Calculated properties

Crystal & Space group & System & Method & Remark & Result \\
\hline
rutile TiO$_2$ codoped with 1 Y_Ti and 1 Ta_Ti per 8 f.u. & - & lowest in energy of the arrangements tried, relaxed to σ$_{ij}$ = 0, Cm space group, indexed on the ideal rutile cell with a ≤ b & LDA & not checked against measurements; undoped rutile TiO2 comes out much too soft; includes local shifts around the defects & site-averaged Ti polar displacement δ$_a$ 0.029 Å; average polar displacement of Ti along b 0.029 Å; average polar displacement of Ti along c 0.003 Å \\
Rh(acac)2* + H* → Rh(acac)* + Hacac* on Rh(211) & - & Hacac: acetylacetone (enol), acac: acetylacetonate & optB88-vdW//rev-vdW-DF2 & the same calculation in rev-vdW-DF2 missed its lab check; only an estimate, as no saddle converged & energy barrier measured from the isolated adsorbed reactants 1.71 eV \\
one Ag adatom on free-standing monolayer h-BN with a four-atom hole (one N and its three neighbours) whose 6 rim atoms are replaced by O & - & - & rev-vdW-DF2 on r2SCAN+rVV10 geometries & the same calculation in r2SCAN+rVV10 missed its lab check & binding strength at the deepest site, measured from the isolated atom (positive if bound) 0.22 eV; transition-state energy for penetration relative to the free atom 0.63 eV; ΔE$_{min}$ (ref. adatom on pristine sheet) -0.04 eV; ΔE$_{TS}$ for passing through the sheet (ref. adatom on pristine sheet) 0.80 eV \\
reaction Hf(cyclo[CCHCHCHCH])* → Hf* + cyclo[CCHCHCHCH]* on Si-terminated HfSi(210) (axes b < c < a) & - & - & r2SCAN+rVV10//rev-vdW-DF2 & the same calculation in rev-vdW-DF2 missed its lab check & activation barrier relative to the adsorbed reactant 3.00 eV \\
non-crystalline In–Ga–Zn oxide with [In]:[Ga]:[Zn] = 1:1:2 & - & Zn atom (bonded to 3 O; to 4 O without the defect; 1.69 Å from the defect) at an O vacancy (charge 0; the missing O was bonded to 2 In and 2 Zn; nearest metals Zn at 1.7 Å, In at 2.0 Å, In at 2.1 Å, Zn at 2.4 Å and In at 3.2 Å) & r2SCAN & such values missed their lab check; a learned potential made the glass & ⁶⁷Zn quadrupole coupling C_Q (eQV_zz/h) 25.2 MHz; electric field gradient asymmetry parameter 0.69 \\
hafnium(IV) oxide & #29 & defect pair of silicon on the hafnium site and an oxygen vacancy, most favourable atomic arrangement for each defect charge & DD-r2SCAN & not checked against measurements & relaxation volume at charge +1, Fermi level at the top of the valence band -9.8 Å³; relaxation volume (charge state +1, electron reservoir at the CBM) -8.0 Å³ \\
amorphous InGaZnO$_4$ quenched at 270 K/ps & - & Zn atom (bonded to 4 O at 1.91 to 2.03 Å), non-defective cell, melt-quench realization 6 & r2SCAN & such values missed their lab check; a learned potential made the glass & ⁶⁷Zn quadrupole coupling C_Q (eQV_zz/h) 13.7 MHz; electric field gradient asymmetry parameter 0.69 \\
non-crystalline In–Ga–Zn oxide with [In]:[Ga]:[Zn] = 1:2:1 & - & O atom (bonded to 2 In and 1 Ga; 3.06 Å from the defect) at interstitial H (charge -1; as a hydroxyl; nearest metals Ga at 2.4 Å, In at 2.5 Å, Ga at 3.0 Å, In at 3.3 Å and Ga at 3.3 Å) & r2SCAN & such values missed their lab check; a learned potential made the glass; metals trap two of the electrons, and in HSE06 such forms are almost never as stable as charge +1; includes a lasting rearrangement of the glass & C_Q(¹⁷O) 4.81 MHz; electric field gradient asymmetry parameter 0.63 \\
Si(111), with one H on each top Si atom & - & etch step (*Si)GeH2Cl + HF(g) + H2O(g) → *SiH + GeH2ClF(g) + H2O(g) (HF breaking the last Ge-Si back bond, with H2O as the proton's relay), 1.15 nm² cell & transition-state theory on HSE06-D3(BJ)//r2SCAN+rVV10 & r2SCAN+rVV10 missed its lab check on barriers & log10 of the rate coefficient in s⁻¹ for crossing the activation barrier from the adsorbed state, 25 °C -20.7; log10 of the rate coefficient in s⁻¹ for crossing the activation barrier from the adsorbed state, 250 °C -7.2; log10 of the rate coefficient in s⁻¹ for crossing the activation barrier from the adsorbed state, 600 °C -0.1 \\
IrCl(CO)$_3$* + H* -> Ir(CO)$_3$* + HCl* on Ir (111) & - & - & optB88-vdW//rev-vdW-DF2 & the same calculation in rev-vdW-DF2 missed its lab check & energy barrier measured from the isolated adsorbed reactants 1.11 eV \\
non-crystalline Si$_3$N$_4$ with 4.3 surface NH$_2$ and 4.3 surface NH per square nanometer & - & reaction Mo(CO)6 → Mo(CO)5* + CO at a full inhibitor layer of pivalic acid (bound by tBuCOOH + NH2* → C5H9O2* + NH3; 3.4 per nm²), 1.16 nm² periodic slab, gas held at 10 Pa & transition-state theory on HSE06-D3(BJ)//r2SCAN+rVV10 & not checked against measurements; from a constrained structure, not a true saddle; its edge-sharing tetrahedra may be unusually reactive; one patch of a glass that a learned potential made; the final products' energy is unknown; the slab has a lower form; with estimated vibrations & log10 of the site-normalized net reaction rate in s⁻¹ at 150 °C, with competing channels neglected -71.7; log10 of the site-normalized net reaction rate in s⁻¹ at 250 °C, with competing channels neglected -58.1; log10 of the site-normalized net reaction rate in s⁻¹ at 350 °C, with competing channels neglected -48.8 \\
clean AlN(10-10) & - & band of the free N-H stretch of weakly hydrogen-bonded NH2 bonded to Al and N (one mode per cell) at the reacting site after the step N2H4(g) → N2H3* + H* (at two bonded surface atoms (bare Al and bare N)), cell area 1.2 nm² & r2SCAN+rVV10 & not checked against measurements; the product may have lower forms & absolute IR intensity A per cell (E-field perpendicular to the surface) 6.0 km/mol \\
interstitial O$_2$ in an amorphous In–Ga–Zn oxide with atomic ratio In:Ga:Zn = 1:4:1 & - & charge 0, as a triplet O2 molecule, with O bonded to no metal, and O bonded to In at 2.62 Å & r2SCAN & a learned potential made the glass & internuclear separation of the bonded O–O pair 1.209 Å; harmonic wavenumber of the highest localised defect vibration (host immobilised) 1542 1/cm; mean Bader charge on those oxygen atoms -0.07 e \\
polar orthorhombic (Pca21) Hf0.5Zr0.5O2 & - & (111) film at +2% biaxial strain, one quasi-random Hf16Zr16O64 cell, uniform polarization reversal with the polar and spacer layers swapping roles & LDA & not checked against measurements; another path to the same state is lower & energy barrier to polarisation reversal, ΔE$_b$ 109.2 meV per formula unit \\
wurtzite CoO(0001) with 5.7 bridging OH per nm² (a model of cobalt's native oxide) & - & reaction [C5H7O2]* + Hf(NMe2)4 → NMe2* + [C5H7O2]Hf(NMe2)3* (Hf(NMe2)4 = tetrakis(dimethylamido)hafnium) at a full inhibitor layer of acetylacetone (enol) (bound by Hacac + OH* → C5H7O2* + H2O; 2.8 per nm²), 1.40 nm² cell, gas at 10 Pa & transition-state theory on rev-vdW-DF2//r2SCAN+rVV10 & not checked against measurements; a higher saddle may lie on the way; an unconfirmed saddle; other bonds change too; this method nearly closes the oxide's gap; with estimated vibrations & log10 of the rate constant from the adsorbed state in s⁻¹ at 250 °C -22.8 \\
MoOBr$_4$/Mo(110) & - & - & detailed balance with unit sticking on RPBE//rev-vdW-DF2 & the same calculation in rev-vdW-DF2 missed its lab check on binding energies; some starts fell apart, so it may be short-lived & log10(k$_d$/s⁻¹) for desorption at 200 °C -27.2; log10(k$_d$/s⁻¹) for desorption at 300 °C -19.4; log10(k$_d$/s⁻¹) for desorption at 400 °C -14.0 \\
wz-AlN:Zn,Hf with 8.33% Zn and 8.33% Hf as percentages of all cation sites & - & (0001) layer biaxially strained by 0%, one Al$_{40}$Zn$_4$Hf$_4$N$_{48}$ quasirandom cell, no configurational averaging & LDA & not checked against measurements & open-circuit longitudinal sound velocity along the c axis 8.85 km s⁻¹ \\
the gas-phase dissociative ionization e⁻ + Ir(EtCp)(C2H4)2 → Ir(EtCp)(C2H4) + C2H4⁺ + 2 e⁻ & - & - & r2SCAN-D4//ωB97X-D3(BJ) & not checked against measurements & thermodynamic threshold energy at 0 K 12.32 eV \\
reaction Mo(NH2)(Cp)* → Mo(Cp)* + NH2* on Mo/N-terminated β-Mo2N(001) & - & - & RPBE//rev-vdW-DF2 & this method puts whole depositions too far uphill & reaction energy relative to isolated adsorbed species, without coadsorbate interactions 0.14 eV \\
silylation channel of the gas-phase SiH$_3$N(CH$_3$)$_2$ + SiH$_2$Cl$_2$ reaction leading to CH$_3$N(CH$_3$)SiH$_2$SiHCl$_2$ + H$_2$ & - & - & transition-state theory with Eckart tunneling on r2SCAN-D4//ωB97X-D3(BJ) & not checked against measurements & log10 of the bimolecular rate constant in cm³/(molecule·s) at 100 °C (high-pressure limit) -41.7; log10 of the bimolecular rate constant in cm³/(molecule·s) at 200 °C (high-pressure limit) -36.2; log10 of the bimolecular rate constant in cm³/(molecule·s) at 300 °C (high-pressure limit) -32.5; log10 of the bimolecular rate constant in cm³/(molecule·s) at 400 °C (high-pressure limit) -29.9 \\
Al atom dissolved interstitially in amorphous InGaZnO$_4$ & - & +3 charge state, average over supercells & r2SCAN & not checked against measurements; a learned potential made the glass; a lower path may be missing & E$_m$ for migration 10 Å away from the lowest-energy site 3.34 eV \\
quartz (silicon(IV) oxide) & #154 & defect pair of carbon on the silicon site and an interstitial copper atom, charge +1, atom: C with 4 O at 1.36 to 1.45 Å, part of the defect & HSE06 ΔSCF on r2SCAN geometries & such values missed their lab check & C 1s binding energy minus that of carbon substituting for silicon in charge state 0 1.08 eV \\
wet-etch step in which HF in water breaks the Ge-Si bond of the SiGe cluster model Ge(OH)$_2$F-SiH$_3$ & - & 3 additional explicit water molecules, 1 M etchant, associative mechanism & r2SCAN-D4/SMD//B3LYP-D4 & this method missed its lab check; ωB97M-V's barriers for Ge and SiGe are far above those from measured etch rates & free energy of activation ΔG$_{act}$ (25 °C, max. rise from reactants or any prior minimum) 164.2 kJ mol⁻¹; log10 of the pseudo-first-order Eyring rate constant per bond in s⁻¹ at 25 °C and 1 mol/L etchant -16.0 \\
amorphous In-Ga oxide (In:Ga = 1:1) & - & In atom (neighbours O at 2.08, 2.13, 2.13, 2.17 and 2.26 Å; nearest metal Ga at 3.02 Å; 2.52 Å from the defect) at an O vacancy (charge +1; the missing O was bonded to 3 In and 1 Ga; nearest metals In at 2.1 Å, In at 2.2 Å, In at 2.5 Å, Ga at 3.2 Å and Ga at 3.2 Å) & LAK on r2SCAN geometries & a learned potential made the glass; this form is never the stable one in HSE06 & spin-up minus spin-down s-electron count in the atomic PAW sphere 0.008 electrons; p-electron spin moment of the atom within its PAW sphere 0.003 electrons; l = 2 spin population in the atom's PAW augmentation sphere 0.004 electrons \\
wurtzite GaN & P63mc & N on Ga's site, charge +1, spin 1/2, about C3v symmetry, nucleus: N with 3 N at 1.45 Å, part of the defect and with the most spin & PBEsol on HSE06 geometries & - & a$_{iso}$(¹⁴N) 89.3 MHz; nitrogen-14 anisotropic hyperfine parameter (A∥ − a)/2 23.7 MHz; ¹⁴N nuclear quadrupole coupling constant -5.39 MHz; Voronoi atomic spin population ρ 0.384 electrons \\
rock-salt zirconium(III) nitride & #225 & tin on the zirconium site & PBEsol & not checked against measurements & relaxation volume 3.1 Å³; strain derivative of the formation energy under tensile biaxial strain in the (001) plane -83 meV/%; slope of defect formation energy vs. axial tensile strain, uniaxial stress in the [100] direction -35 meV/% \\
pair of neutral Ne and Cu atoms in vacuum & - & lowest-energy state found, zero impact parameter, as a function of c.m. collision energy & scalar-relativistic MP2 & not checked against measurements; less sure, as one determinant describes the pair poorly; far from CCSD(T), as second order isn't enough & minimum interatomic separation R$_{min}$ in a collision at 10 eV 1.326 Å \\
gaseous TiFCl⁺ & - & doublet, cation of: chlorofluorotitanium & ωB97X-D3(BJ) & - & Hirshfeld atomic charge of Ti 1.16 e; Hirshfeld atomic charge of F -0.15 e; Hirshfeld atomic charge of Cl -0.01 e; integrated spin density on the Ti atom (Hirshfeld partitioning) 1.00; integrated spin density on the F atom (Hirshfeld partitioning) -0.01; integrated spin density on the Cl atom (Hirshfeld partitioning) 0.00 \\
NbRh$_3$ & #194 & - & PBEsol & not checked against measurements & electron-phonon coupling constant λ 0.267; λ$_{tr}$ (∥ a) 0.257; c-axis transport electron–phonon coupling constant 0.268; logarithmically averaged phonon energy ħω_log 21.8 meV \\
elemental ruthenium & #194 & open [1$\bar{1}$00] step on the (0001) surface, stepped (1 1 $\bar{2}$ 11) face without reconstruction, monolayer steps, 7.4 Å terrace width, two alternating steps averaged, mean of the 11-coordinate Ru atoms counting bonds up to 3.15 Å & PBEsol & - & outward relaxation perpendicular to the vicinal surface relative to the bulk-terminated position 0.04 Å; average bond length change relative to bulk -0.4 %; centre of gravity of the occupied d states referenced to the Fermi energy -3.18 eV \\
zinc-blende InAs & F-43m & Ge on In's site, charge +1 & HSE06 (partly with r2SCAN force constants) + T-matrix & not checked against measurements; the defect's scattering is probably a little low; a weak resonance can come from the cell's size & resonance frequency for phonon scattering 2.5 THz \\
pair of neutral Ar and Cs atoms in vacuum & - & most stable electronic state found, E = 0 for the dissociated atoms & scalar-relativistic MP2 & not checked against measurements & energy relative to the separated atoms at R = 2.6 Å 1.152 eV; energy relative to the separated atoms at R = 2.8 Å 0.582 eV; energy relative to the separated atoms at R = 3 Å 0.296 eV; energy relative to the separated atoms at R = 3.25 Å 0.132 eV; energy relative to the separated atoms at R = 3.5 Å 0.066 eV; energy relative to the separated atoms at R = 3.75 Å 0.037 eV \\